Relaxed structures from a DFT study of these cases:
- interstitial N in Al5W (P6322)
- interstitial N next to a vacancy of Al in Al5W (P6322)
- interstitial N next to a vacancy of W in Al5W (P6322)

They can include metastable forms and reference structures, such as a clean host or a free molecule. Learned potentials proposed many of the starting structures, and made any amorphous part.

A periodic cell (Al180NW36), relaxed in r2SCAN:
217
Lattice="14.607 0 0 -7.3035 12.65 0 0 0 17.6692" pbc="T T T"
N 0 0 0
Al 3.239 0 0
Al 8.086 0 0
Al 12.762 0 0
Al 5.692 1.421 -0.002
Al 0.922 1.598 0
Al -1.62 2.805 0
Al 8.111 2.801 0.003
Al 5.674 4.225 0.003
Al 10.53 4.218 -0.002
Al 0.789 4.272 0.012
Al -1.615 5.64 0.002
Al 3.261 5.648 0
Al 8.126 5.623 0.003
Al -4.043 7.002 0
Al 5.689 7.01 -0.002
Al 3.227 8.432 0.002
Al -3.998 9.83 0.012
Al 5.684 9.845 0
Al -6.381 11.052 0
Al -1.612 11.229 0.002
Al 3.209 11.197 0.012
Al 0 0 2.021
Al 9.735 0.003 2.21
Al 2.432 1.395 2.208
Al 7.303 1.406 2.211
Al 12.183 1.409 2.208
W 4.871 2.809 2.209
W 9.739 2.814 2.209
W 0.004 2.868 2.236
Al -2.433 4.228 2.216
Al 2.439 4.218 2.21
Al 7.304 4.217 2.219
Al -0.004 5.639 2.215
Al 4.87 5.623 2.211
Al 9.738 5.622 2.211
W -2.434 7.03 2.21
W 2.432 7.027 2.21
W 7.301 7.027 2.209
Al 0 8.433 2.216
Al 4.859 8.429 2.216
Al 9.737 8.429 2.21
Al -2.418 9.834 2.215
Al 2.422 9.827 2.215
Al 7.296 9.846 2.208
W -4.822 11.212 2.236
W 0.002 11.243 2.21
W 4.818 11.22 2.236
Al -2.425 12.643 2.216
Al 6.515 0 4.422
Al 11.379 0.004 4.419
Al -0.81 1.406 4.387
Al 4.043 1.414 4.415
Al 8.918 1.423 4.419
Al 1.618 2.794 4.419
Al 6.481 2.794 4.421
Al 11.361 2.794 4.415
Al -0.797 4.22 4.428
Al 4.077 4.215 4.419
Al 8.947 4.216 4.421
Al -3.258 5.642 4.422
Al 1.611 5.632 4.418
Al 6.483 5.641 4.421
Al -0.825 7.016 4.425
Al 4.046 7.007 4.422
Al 8.916 7.012 4.419
Al -3.232 8.439 4.418
Al 1.64 8.428 4.425
Al 6.506 8.442 4.415
Al 4.047 9.85 4.428
Al -0.815 9.857 4.425
Al 8.914 9.852 4.419
Al -3.25 11.23 4.428
Al 1.62 11.23 4.418
Al 6.491 11.245 4.387
Al -5.681 12.648 4.387
Al 0 0 6.61
Al 4.87 0.001 6.627
Al 9.741 0 6.626
W 2.435 1.403 6.625
W 7.305 1.408 6.629
W 12.175 1.407 6.625
Al -0.002 2.804 6.625
Al 4.868 2.809 6.627
Al 9.74 2.811 6.627
Al -2.436 4.217 6.627
Al 2.434 4.214 6.626
Al 7.304 4.217 6.628
W 0 5.622 6.629
W 4.87 5.62 6.629
W 9.736 5.622 6.629
Al -2.437 7.029 6.628
Al 2.434 7.025 6.628
Al 7.302 7.03 6.627
Al -4.871 8.435 6.626
Al 0 8.433 6.632
Al 4.87 8.432 6.627
W -2.435 9.839 6.629
W 2.435 9.839 6.629
W 7.301 9.84 6.625
Al 0.003 11.246 6.628
Al 4.877 11.246 6.625
Al -4.874 11.25 6.625
Al 3.228 0 8.835
Al 8.1 0 8.835
Al 12.971 0 8.835
Al 0.818 1.417 8.835
Al 5.691 1.421 8.836
Al 10.563 1.421 8.835
Al -1.614 2.795 8.835
Al 3.252 2.792 8.835
Al 8.127 2.795 8.834
Al 0.792 4.212 8.834
Al 5.661 4.214 8.834
Al 10.531 4.218 8.836
Al -1.615 5.639 8.834
Al 3.254 5.636 8.835
Al 8.123 5.641 8.834
Al -4.05 7.014 8.835
Al 0.819 7.009 8.835
Al 5.689 7.011 8.836
Al -1.643 8.436 8.835
Al 3.228 8.432 8.834
Al 8.095 8.438 8.835
Al -4.051 9.858 8.834
Al 0.824 9.855 8.835
Al 5.69 9.855 8.835
Al -6.485 11.233 8.835
Al -1.613 11.229 8.834
Al 3.26 11.229 8.834
Al 4.87 -0.001 11.042
Al 9.741 0 11.043
Al 2.429 1.4 11.044
Al 7.306 1.404 11.041
Al 12.18 1.404 11.044
W -0.003 2.81 11.044
W 4.869 2.811 11.041
W 9.738 2.811 11.041
Al -2.434 4.218 11.042
Al 2.433 4.215 11.043
Al 7.304 4.217 11.038
Al -0.001 5.62 11.043
Al 4.867 5.621 11.041
Al 9.738 5.625 11.041
W -2.433 7.03 11.04
W 2.432 7.028 11.04
W 7.303 7.028 11.041
Al -4.87 8.436 11.043
Al 0 8.433 11.041
Al 4.868 8.433 11.042
Al -2.436 9.841 11.043
Al 2.437 9.839 11.043
Al 7.301 9.846 11.044
W -4.869 11.247 11.044
W 0.001 11.242 11.04
W 4.871 11.243 11.044
Al 0 0 11.059
Al 6.515 0 13.247
Al 4.053 1.42 13.241
Al 1.61 2.798 13.25
Al 6.488 2.794 13.244
Al 11.351 2.8 13.241
Al 8.944 4.222 13.244
Al -3.257 5.643 13.247
Al 6.479 5.634 13.244
Al -0.821 7.01 13.248
Al 4.045 7.008 13.247
Al 1.644 8.434 13.248
Al 6.507 8.43 13.241
Al -5.686 9.856 13.25
Al -0.823 9.856 13.248
Al 4.075 12.646 13.25
Al 1.623 0.002 13.282
Al 8.924 1.42 13.251
Al 13.794 1.405 13.282
Al -0.797 4.208 13.254
Al 4.072 4.212 13.251
Al 1.612 5.638 13.25
Al 8.915 7.018 13.251
Al -3.227 8.435 13.25
Al 4.058 9.856 13.254
Al -3.261 11.236 13.254
Al 1.615 11.227 13.25
Al 6.494 11.244 13.282
W 2.481 1.438 15.433
W 12.121 1.43 15.433
W 7.308 9.782 15.433
Al 4.878 0.007 15.453
W 7.305 1.407 15.459
Al -0.008 2.804 15.461
Al 4.886 2.816 15.454
Al 9.725 2.823 15.454
Al 2.433 4.221 15.459
Al 7.304 4.217 15.453
Al 12.162 4.221 15.453
W -0.003 5.623 15.46
W 4.87 5.62 15.459
W 9.736 5.623 15.459
Al -2.434 7.027 15.458
Al 2.435 7.028 15.458
Al 7.299 7.011 15.454
Al -4.865 8.432 15.459
Al 0 8.433 15.45
Al 4.87 8.422 15.453
W -2.433 9.841 15.46
W 2.435 9.836 15.46
Al -0.001 11.244 15.458
Al 4.879 11.241 15.461
Al -4.871 11.255 15.461
Al 2.431 12.647 15.459
Al 0 0 15.649
Al 10.512 1.453 17.657
Al 3.305 2.82 17.657
Al 0.822 7.027 17.666
Al -1.629 8.425 17.666
Al 8.093 8.378 17.657
Al 0.807 9.849 17.666

A periodic cell (Al179NW36), relaxed in r2SCAN:
216
Lattice="14.607 0 0 -7.3035 12.65 0 0 0 17.6692" pbc="T T T"
Al 12.973 0 0.003
Al 0.82 1.412 0.003
Al 5.689 1.416 0.001
Al 3.249 2.787 0.004
Al 0.795 4.215 -0.001
Al 5.66 4.215 -0.002
Al 10.53 4.219 -0.001
Al -1.614 5.638 -0.001
Al 3.253 5.637 0.001
Al 8.121 5.64 0
Al -4.052 7.016 0.005
Al 0.818 7.01 0.002
Al 5.687 7.014 0.002
Al -1.642 8.437 0.003
Al 8.095 8.442 0.009
Al -4.051 9.854 0.003
Al 0.822 9.851 -0.001
Al 5.691 9.855 0.002
Al 8.12 11.232 0.007
Al -4.075 12.647 0
Al 0.795 12.648 -0.001
Al 9.735 0 2.209
Al 2.426 1.382 2.215
Al 7.302 1.402 2.205
Al 12.179 1.403 2.201
W 0.003 2.813 2.199
W 4.869 2.808 2.204
W 9.733 2.812 2.199
Al -2.433 4.217 2.203
Al 2.437 4.214 2.212
Al 7.299 4.216 2.205
Al -0.001 5.616 2.213
Al 4.866 5.62 2.208
Al 9.734 5.625 2.206
W -2.432 7.026 2.208
W 2.43 7.029 2.203
W 7.301 7.029 2.207
Al -0.003 8.428 2.212
Al 4.866 8.433 2.21
Al 9.73 8.439 2.223
Al -2.44 9.84 2.214
Al 2.433 9.836 2.207
Al 7.292 9.858 2.227
W -4.87 11.243 2.214
W -0.004 11.236 2.201
W 4.866 11.243 2.209
Al -7.301 12.644 2.247
Al -2.437 12.64 2.215
Al -0.803 1.398 4.425
Al 4.07 1.412 4.406
Al 8.928 1.42 4.417
Al 1.629 2.771 4.406
Al 6.49 2.795 4.411
Al 11.33 2.8 4.392
Al -0.799 4.175 4.424
Al 4.072 4.207 4.419
Al 8.933 4.224 4.41
Al 1.611 5.62 4.42
Al 6.478 5.64 4.414
Al 11.343 5.642 4.409
Al -0.82 6.991 4.424
Al 4.04 7.008 4.414
Al 8.912 7.024 4.42
Al -3.233 8.432 4.419
Al 1.641 8.429 4.416
Al 6.5 8.436 4.412
Al -0.831 9.849 4.417
Al 4.057 9.855 4.413
Al 8.897 9.874 4.434
Al -3.285 11.237 4.434
Al 1.607 11.223 4.409
Al -0.79 12.643 4.412
Al 4.08 12.64 4.406
Al 6.493 11.289 4.513
Al -5.718 12.648 4.506
W 7.294 1.405 6.621
W 12.077 1.428 6.572
W 2.553 1.454 6.61
Al 0.08 2.732 6.587
Al 4.881 2.816 6.625
Al 9.712 2.815 6.623
Al 2.449 4.211 6.634
Al 7.297 4.22 6.624
Al 12.14 4.231 6.61
W -0.008 5.566 6.639
W 4.871 5.625 6.624
W 9.734 5.622 6.625
Al -2.437 7.02 6.629
Al 2.431 7.019 6.626
Al 7.301 7.029 6.625
Al -4.871 8.438 6.626
Al -0.005 8.424 6.627
Al 4.864 8.427 6.625
W -2.437 9.833 6.627
W 2.435 9.841 6.622
W 7.294 9.754 6.629
Al -0.005 11.24 6.623
Al 4.883 11.228 6.615
Al -4.937 11.288 6.634
Al -2.428 12.642 6.628
Al 2.417 12.648 6.614
N -0.821 1.514 7.779
Al 5.715 12.631 8.739
Al 3.21 0.005 8.822
Al 8.092 0.001 8.831
Al 0.802 1.366 8.757
Al 5.673 1.42 8.828
Al 10.553 1.419 8.841
Al 3.25 2.799 8.843
Al 8.12 2.793 8.835
Al 5.663 4.218 8.836
Al 10.531 4.207 8.84
Al -1.618 5.634 8.849
Al 3.259 5.639 8.841
Al 8.124 5.634 8.835
Al -4.046 7.01 8.836
Al 0.819 7.006 8.835
Al 5.693 7.022 8.832
Al -1.646 8.437 8.838
Al 3.227 8.431 8.833
Al 8.106 8.426 8.838
Al -4.057 9.871 8.825
Al 0.826 9.857 8.832
Al 5.702 9.859 8.83
Al -6.484 11.244 8.783
Al -1.618 11.232 8.837
Al 3.272 11.241 8.823
Al 12.969 2.827 8.906
Al 0.821 4.222 8.862
Al 0.023 0.003 10.992
Al 4.873 0.001 11.032
Al 9.735 0.001 11.04
Al 2.433 1.402 11.037
Al 7.302 1.406 11.042
Al 12.183 1.393 11.016
W 4.877 2.813 11.047
Al 7.303 4.218 11.043
Al 4.873 5.628 11.044
Al 9.733 5.628 11.047
W 7.305 7.035 11.043
Al -4.862 8.437 11.039
Al 0.002 8.435 11.044
Al 4.872 8.437 11.036
Al -2.434 9.839 11.042
Al 2.438 9.843 11.038
Al 7.317 9.852 11.036
W 0.007 11.24 11.045
W 4.87 11.246 11.03
W 0.017 2.822 11.062
W 9.724 2.82 11.057
Al -2.445 4.233 11.077
Al 2.445 4.221 11.054
Al 0.003 5.626 11.054
W -2.433 7.036 11.052
W 2.433 7.034 11.051
W -4.846 11.236 11.053
Al 1.639 0.004 13.242
Al 6.51 0.001 13.249
Al 11.381 0.001 13.244
Al 4.049 1.417 13.246
Al 13.789 1.413 13.243
Al 11.355 2.789 13.247
Al 6.512 8.443 13.248
Al 4.053 9.859 13.246
Al 6.491 11.236 13.24
Al 8.917 1.42 13.251
Al 1.624 2.795 13.254
Al 6.486 2.796 13.252
Al -0.787 4.216 13.26
Al 4.081 4.219 13.255
Al 8.944 4.221 13.255
Al -3.259 5.645 13.259
Al 1.617 5.638 13.255
Al 6.486 5.642 13.253
Al -0.817 7.015 13.257
Al 4.052 7.017 13.252
Al 8.918 7.019 13.253
Al -3.229 8.438 13.254
Al 1.643 8.439 13.252
Al -5.687 9.854 13.253
Al -0.819 9.854 13.253
Al -3.249 11.233 13.254
Al 1.617 11.23 13.251
Al 4.87 0 15.459
Al 9.741 -0.001 15.458
W 2.439 1.402 15.458
W 7.305 1.405 15.46
W 12.171 1.406 15.455
Al 0.003 2.805 15.46
Al 4.869 2.808 15.461
Al 9.739 2.812 15.46
Al -2.434 4.216 15.461
Al 2.437 4.216 15.463
Al 7.302 4.219 15.46
W 0.002 5.624 15.463
W 4.869 5.626 15.462
W 9.738 5.624 15.463
Al -2.435 7.03 15.465
Al 2.436 7.029 15.462
Al 7.304 7.033 15.462
Al -4.87 8.435 15.465
Al 0.001 8.434 15.462
Al 4.871 8.437 15.459
W -2.433 9.838 15.461
W 2.437 9.839 15.458
W 7.304 9.839 15.461
Al -4.87 11.246 15.462
Al 0.002 11.244 15.459
Al 4.873 11.247 15.457
Al -7.301 12.648 15.457
Al 10.562 1.419 17.666
Al -1.612 2.792 17.663
Al 8.122 2.795 17.667
Al 3.229 8.434 17.667
Al -1.615 11.228 17.667
Al 3.257 11.23 17.667

A periodic cell (Al179NW36), relaxed in r2SCAN:
216
Lattice="14.607 0 0 -7.3035 12.65 0 0 0 17.6692" pbc="T T T"
Al 3.235 0.005 0.001
Al 0.812 1.413 0.031
Al 5.691 1.42 -0.001
Al 10.568 1.411 0.009
Al 3.241 2.792 0.009
Al 12.985 2.8 0.001
Al 10.532 4.219 -0.001
Al -1.614 5.632 -0.001
Al 5.688 7.012 -0.001
Al 3.233 8.437 -0.001
Al 8.101 8.447 0.009
Al 5.69 9.846 0.001
Al -6.486 11.24 0.031
Al -1.619 11.232 -0.001
Al 5.674 12.647 0.031
Al 2.428 1.398 2.225
Al 7.308 1.404 2.206
Al 12.182 1.404 2.225
W 4.871 2.812 2.206
W 9.736 2.812 2.206
W -0.003 2.885 2.179
Al -2.436 4.226 2.214
Al 2.434 4.224 2.211
Al 7.304 4.217 2.2
Al -0.001 5.635 2.208
Al 4.865 5.619 2.206
Al 9.737 5.627 2.206
W -2.43 7.033 2.203
W 2.428 7.029 2.203
W 7.304 7.026 2.206
Al -4.863 8.43 2.211
Al 0 8.433 2.206
Al 4.862 8.428 2.214
Al -2.423 9.833 2.208
Al 2.424 9.832 2.208
Al 7.3 9.848 2.225
W -4.804 11.211 2.179
W 0.002 11.238 2.203
W 4.807 11.205 2.179
Al -2.426 12.647 2.214
Al 2.429 12.646 2.211
Al 0 0 2.318
N 0 0 4.189
Al 4.094 1.439 4.42
Al 8.929 1.421 4.425
Al 1.615 2.804 4.434
Al 6.5 2.799 4.413
Al 11.314 2.826 4.42
Al -0.789 4.235 4.416
Al 4.069 4.207 4.425
Al 8.933 4.23 4.413
Al 1.613 5.635 4.415
Al 6.477 5.621 4.413
Al -3.26 5.651 4.416
Al -0.821 7.019 4.42
Al 4.04 7.002 4.416
Al 8.912 7.023 4.425
Al -3.23 8.436 4.415
Al 1.635 8.429 4.42
Al 6.503 8.386 4.42
Al -5.683 9.85 4.434
Al 4.03 9.85 4.416
Al -0.814 9.851 4.42
Al -3.242 11.216 4.416
Al 1.617 11.23 4.415
Al -0.78 12.648 4.416
Al 4.068 12.646 4.434
Al 1.768 0.022 4.522
Al 13.704 1.52 4.522
Al 6.439 11.108 4.522
Al 9.722 0.006 6.638
W 7.301 1.409 6.629
Al 0.015 2.732 6.632
Al 4.891 2.827 6.632
Al 9.713 2.822 6.632
Al -2.433 4.22 6.625
Al 2.448 4.227 6.638
Al 7.304 4.217 6.632
W 0.002 5.613 6.627
W 4.873 5.623 6.629
W 9.737 5.618 6.629
Al -2.434 7.027 6.629
Al 2.435 7.028 6.629
Al 7.307 7.001 6.632
Al 0 8.433 6.633
Al 4.866 8.433 6.625
Al 9.74 8.416 6.638
W -2.443 9.842 6.627
W 2.441 9.845 6.627
Al 0 11.245 6.629
Al -4.944 11.271 6.632
Al 4.93 11.297 6.632
Al -2.432 12.647 6.625
W 2.568 1.485 6.656
W 12.037 1.481 6.656
W 7.306 9.684 6.656
Al 13.014 0.011 8.745
Al 0.806 1.374 8.745
Al 8.091 11.265 8.745
Al 5.669 1.418 8.832
Al -1.604 2.783 8.824
Al 8.109 2.795 8.846
Al 0.797 4.19 8.824
Al 5.67 4.23 8.846
Al 10.545 4.2 8.832
Al -1.613 5.634 8.837
Al 3.259 5.649 8.844
Al 8.132 5.625 8.846
Al -4.04 7.003 8.844
Al 0.82 7.007 8.838
Al 5.697 7.032 8.832
Al -1.645 8.437 8.838
Al 3.231 8.436 8.837
Al -4.073 9.865 8.824
Al 0.826 9.857 8.838
Al 5.695 9.869 8.824
Al -1.618 11.23 8.837
Al 3.276 11.245 8.824
Al -4.091 12.648 8.824
Al 0.782 12.648 8.844
Al 10.536 1.418 8.853
Al 3.264 2.817 8.853
Al 8.111 8.415 8.853
Al 0 0 10.985
Al 4.861 0.001 11.032
Al 2.415 1.403 11.03
Al 7.297 1.403 11.047
Al 12.184 1.39 11.03
W 0.002 2.811 11.038
W 4.869 2.813 11.05
W 9.736 2.811 11.05
Al 2.431 4.222 11.04
Al 12.175 4.209 11.032
Al 0.003 5.619 11.041
Al 4.87 5.629 11.047
Al 9.743 5.618 11.047
W 7.305 7.027 11.05
Al -4.863 8.434 11.04
Al 0 8.433 11.044
Al 4.874 8.439 11.032
Al -2.439 9.838 11.041
Al 2.436 9.843 11.041
Al 7.312 9.857 11.03
W -4.871 11.243 11.038
W 4.868 11.247 11.038
Al 2.432 12.645 11.04
Al 7.304 4.217 11.051
W -2.428 7.029 11.053
W 2.43 7.033 11.053
W -0.002 11.238 11.053
Al 1.63 0.002 13.244
Al 6.502 0 13.25
Al 11.379 0.001 13.25
Al 4.039 1.417 13.247
Al 8.916 1.417 13.249
Al 13.79 1.411 13.244
Al 1.615 2.795 13.25
Al 11.36 2.789 13.247
Al -0.794 4.212 13.249
Al 4.072 4.22 13.249
Al -3.251 5.631 13.25
Al 4.053 7.019 13.25
Al 8.922 7.013 13.249
Al 6.512 8.444 13.247
Al -5.69 9.854 13.25
Al 4.053 9.856 13.249
Al -3.259 11.232 13.249
Al 6.49 11.237 13.244
Al 6.48 2.796 13.253
Al 8.946 4.213 13.253
Al 1.616 5.637 13.254
Al 6.485 5.64 13.253
Al -0.816 7.01 13.251
Al -3.23 8.432 13.254
Al 1.641 8.439 13.251
Al -0.825 9.852 13.251
Al 1.614 11.231 13.254
Al 0 0 15.475
Al 4.866 0.001 15.46
Al 9.739 0.002 15.463
W 2.432 1.406 15.464
W 7.302 1.407 15.455
W 12.173 1.403 15.464
Al 0.001 2.803 15.459
Al 4.864 2.81 15.461
Al 9.741 2.807 15.461
Al -2.434 4.214 15.46
Al 2.436 4.214 15.463
Al 7.304 4.217 15.458
W 0 5.622 15.458
W 4.871 5.623 15.455
W 9.737 5.62 15.455
Al -2.435 7.025 15.459
Al 2.437 7.029 15.459
Al 7.305 7.032 15.461
Al 0 8.433 15.456
Al 4.871 8.435 15.46
Al 9.735 8.433 15.463
W -2.435 9.839 15.458
W 2.435 9.839 15.458
W 7.306 9.841 15.464
Al -4.877 11.248 15.459
Al -0.002 11.246 15.459
Al 4.876 11.249 15.459
Al 8.097 0.002 17.665
Al 8.126 2.795 17.665
Al 0.799 4.225 17.662
Al 5.661 4.215 17.665
Al 3.257 5.637 17.665
Al 8.124 5.64 17.665
Al 0.82 7.017 17.662
Al 10.557 7.011 17.665
Al -1.637 8.431 17.662
Al -4.044 9.845 17.662
Al 0.817 9.852 17.662
Al 3.245 11.23 17.662

A periodic cell (Al179NW36), relaxed in r2SCAN:
216
Lattice="14.607 0 0 -7.3035 12.65 0 0 0 17.6692" pbc="T T T"
Al 3.223 0.007 0.009
Al 12.969 0.001 0.005
Al 0.817 1.418 0.016
Al 5.689 1.42 0
Al 10.563 1.419 0.001
Al -1.617 2.798 0.01
Al 3.251 2.796 0.009
Al 0.794 4.214 0.007
Al 5.663 4.217 0
Al 10.538 4.217 0.003
Al -1.615 5.634 0.002
Al 3.252 5.628 0.007
Al 8.129 5.637 0.004
Al -4.048 7.012 0
Al 5.688 7.009 0.001
Al 8.094 8.437 0.003
Al -4.053 9.858 0.001
Al 5.689 9.854 -0.001
Al 3.253 11.228 -0.002
Al 8.117 11.238 0.012
Al 4.865 0.004 2.211
Al 9.734 0 2.207
Al 2.426 1.417 2.229
Al 7.304 1.407 2.206
Al 12.178 1.399 2.216
W -0.004 2.812 2.234
W 4.874 2.811 2.206
W 9.735 2.809 2.203
Al -2.428 4.216 2.234
Al 2.427 4.2 2.246
Al 7.307 4.218 2.21
Al 0.002 5.625 2.203
Al 4.866 5.617 2.21
Al 9.746 5.622 2.213
W -2.434 7.033 2.205
W 2.435 7.028 2.205
W 7.305 7.029 2.209
Al 0.004 8.443 2.203
Al 4.872 8.432 2.207
Al 9.732 8.436 2.209
Al -2.437 9.847 2.204
Al 2.433 9.838 2.203
Al 7.299 9.849 2.216
W -4.872 11.249 2.214
W -0.004 11.249 2.194
W 4.866 11.239 2.203
Al 14.596 0.015 2.256
Al 1.633 0.017 4.443
Al 6.507 0.003 4.411
Al 4.052 1.428 4.418
Al 8.92 1.414 4.417
Al 6.485 2.798 4.415
Al 11.339 2.768 4.408
Al -0.775 4.22 4.431
Al 4.067 4.208 4.427
Al 8.959 4.217 4.418
Al -3.221 5.632 4.436
Al 1.622 5.649 4.418
Al 6.483 5.639 4.417
Al -0.816 7.047 4.397
Al 4.056 7.013 4.414
Al 8.93 7.004 4.42
Al -3.235 8.448 4.403
Al 1.636 8.423 4.421
Al 6.519 8.439 4.418
Al 4.048 9.846 4.411
Al -5.693 9.866 4.42
Al -0.822 9.87 4.406
Al -3.263 11.243 4.421
Al 1.607 11.225 4.407
Al 6.477 11.258 4.441
Al 4.057 12.623 4.405
Al -0.823 1.476 4.513
Al 1.565 2.807 4.514
Al 4.867 0.006 6.626
Al -0.006 0.116 6.644
W 12.058 1.317 6.608
W 2.504 1.377 6.638
W 7.294 1.407 6.626
Al 4.869 2.814 6.628
Al 9.723 2.789 6.629
Al 12.194 4.083 6.577
Al 2.4 4.192 6.63
Al 7.307 4.215 6.624
W 4.866 5.621 6.625
W 9.776 5.608 6.633
W 0.024 5.743 6.573
Al 2.445 7.041 6.622
Al 7.31 7.028 6.626
Al -2.442 7.079 6.608
Al -4.868 8.44 6.626
Al 4.875 8.436 6.625
Al 0.009 8.465 6.621
W -2.434 9.843 6.624
W 2.442 9.843 6.621
W 7.309 9.845 6.627
Al 4.869 11.234 6.625
Al -4.873 11.254 6.63
Al -0.002 11.252 6.624
Al 2.416 12.638 6.625
N -0.965 4.3 7.805
Al -1.566 2.765 8.746
Al 8.097 0.002 8.843
Al 12.961 0.005 8.819
Al 0.844 1.426 8.803
Al 5.679 1.422 8.835
Al 10.556 1.426 8.841
Al 3.251 2.8 8.832
Al 8.109 2.784 8.841
Al 0.725 4.192 8.766
Al 5.658 4.217 8.835
Al 10.486 4.197 8.844
Al 3.235 5.632 8.829
Al 8.123 5.639 8.832
Al 0.843 7.023 8.84
Al 5.683 7.01 8.834
Al 10.544 7.014 8.847
Al 3.235 8.439 8.835
Al 8.093 8.438 8.836
Al -1.627 8.452 8.833
Al -4.049 9.858 8.835
Al 0.83 9.863 8.838
Al 5.693 9.859 8.834
Al -6.481 11.246 8.823
Al -1.609 11.235 8.837
Al 3.266 11.247 8.824
Al -4.064 12.64 8.841
Al -1.633 5.741 8.86
Al 0.007 0.003 11.02
Al 2.437 1.402 11.042
Al 7.299 1.401 11.046
Al 12.171 1.4 11.031
W 0.004 2.797 11.026
W 4.877 2.806 11.049
Al 2.433 4.219 11.014
Al 7.3 4.214 11.046
Al 12.17 4.186 11.02
Al 0.019 5.611 11.009
Al 4.87 5.621 11.043
Al 9.73 5.616 11.048
W -2.44 7.032 11.046
W 7.306 7.026 11.043
Al -4.871 8.437 11.05
Al 0.007 8.435 11.047
Al 4.875 8.435 11.044
Al -2.433 9.84 11.047
Al 2.438 9.842 11.044
Al 7.307 9.843 11.043
W 4.87 11.238 11.043
Al -2.432 12.648 11.046
Al 2.431 12.641 11.039
W 9.718 2.794 11.055
W 2.453 7.038 11.055
W -4.863 11.237 11.05
W -0.003 11.241 11.052
Al 1.638 0.002 13.248
Al 11.377 0.001 13.245
Al 13.786 1.414 13.241
Al 1.616 2.795 13.243
Al 11.353 2.789 13.247
Al -0.792 4.214 13.239
Al 4.071 4.219 13.244
Al 1.617 5.634 13.244
Al 11.355 5.628 13.244
Al -0.814 7.003 13.242
Al 4.046 1.419 13.254
Al 8.915 1.412 13.255
Al 6.482 2.796 13.255
Al 8.94 4.213 13.255
Al 6.483 5.636 13.252
Al 4.054 7.013 13.254
Al 8.919 7.01 13.254
Al -3.228 8.431 13.255
Al 1.643 8.434 13.253
Al 6.513 8.435 13.253
Al -0.822 9.85 13.253
Al -5.689 9.855 13.258
Al 4.05 9.854 13.253
Al -3.254 11.228 13.255
Al 1.615 11.226 13.254
Al 6.487 11.232 13.25
Al -0.798 12.647 13.257
Al 0 0.003 15.463
Al 4.864 0.001 15.463
Al 9.741 -0.001 15.46
W 2.433 1.405 15.463
W 7.302 1.406 15.46
W 12.173 1.406 15.458
Al -0.001 2.809 15.459
Al 4.864 2.813 15.462
Al 9.741 2.81 15.461
Al -2.432 4.213 15.458
Al 2.432 4.214 15.461
Al 7.303 4.217 15.462
W 0 5.619 15.455
W 4.867 5.62 15.46
W 9.74 5.621 15.459
Al -2.433 7.024 15.457
Al 2.435 7.022 15.461
Al 7.304 7.027 15.462
Al -4.869 8.433 15.463
Al -0.001 8.429 15.458
Al 4.87 8.433 15.461
W -2.437 9.838 15.461
W 2.435 9.836 15.46
W 7.305 9.839 15.464
Al -4.873 11.248 15.466
Al -0.001 11.243 15.46
Al 4.871 11.245 15.46
Al 8.098 0.002 17.665
Al 8.125 2.796 17.667
Al 0.818 7.01 17.666
Al -1.642 8.436 17.667
Al 3.229 8.43 17.667
Al 0.82 9.855 17.663
Al -1.618 11.232 17.666
